Simulation summary

Formula & System & Functional & Result \\
\hline
CCN* on Al/Co-terminated CoAl(110) & - & rev-vdW-DF2 & d(C_ads–Co_surf), shortest 1.84 Å; d(C_ads–Al_surf), shortest 2.38 Å; d(C–C) in the adsorbate 1.39 Å; internal C-N bond length of the adsorbate 1.18 Å \\
aniline/Co(0001) (clean surface) & molecularly adsorbed at 1.19 per nm² & rev-vdW-DF2 & length of the shortest adsorbate-to-surface C-Co bond 2.02 Å \\
CH3CCHC(CH2)O* on Co/Si-terminated CoSi(100) & - & rev-vdW-DF2 & d(C_ads–Co_surf), shortest 2.07 Å; d(O_ads–Si_surf), shortest 1.79 Å; d(C_ads–Si_surf), shortest 1.91 Å; maximum C–C bond distance in the adsorbate 1.51 Å; internal C-O bond length of the adsorbate 1.34 Å \\
CH2 adsorbed on bare CoSi2(111), ending in a Si-Co-Si trilayer & coverage 0.91 per nm², intact & r2SCAN+rVV10 & length of the shortest adsorbate-to-surface C-Co bond 2.08 Å; length of the shortest adsorbate-to-surface C-Si bond 1.83 Å; maximum change in C–H bond length upon adsorption 0.010 Å \\